Computed values

HfTiSi$_4$ (Amm2, orthorhombic) by r2SCAN+rVV10 (remark: doubtful: it includes the strain energy of another functional's geometry) -> heat of formation -0.57 eV per atom
MgZnTe2 (P3m1), +2% biaxial strain in the (0001) plane by DFT (PBE) -> volume 32.9 A^3/atom
3C-SiC (F-43m), +2.4% uniaxial strain along [110] by DFT (r2SCAN) -> calculated direct gap E$_g$,dir 4.845 eV [lab value: unstrained SiC (cubic, F-43m): smallest direct gap 6.0 eV (300 K)]
MoTe2, sheet, +6% uniaxial strain along a shortest lattice vector by DFT (PBE) (remark: doubtful) -> average DOS within approximately ±0.2 eV of the Fermi level 0.143 states/eV per atom
InVO4 (I41/a), -1.5% uniaxial strain along [110] by DFT (PBEsol) -> electron effective mass m* 1.12 m0
L21 TiCo$_2$Mn, +3.6% [110]/[001] shear strain by rSCAN (remark: doubtful) -> net spin moment 1.26 μ_B/atom
Rb2PbSnI6 (P4/mmm) by PET-MAD-S 1.6 (machine-learned potential) -> volume 49.2 A^3/atom
rutile (TiO$_2$), +1% [001] uniaxial strain by GW (G0W0@PBE) (remark: doubtful: the step to a band edge, which was taken from another method's bands, may not hold here) -> calculated band gap 3.04 eV [lab value: unstrained TiO2 (rutile, P42/mnm): band gap 3.03 eV (direct forbidden)]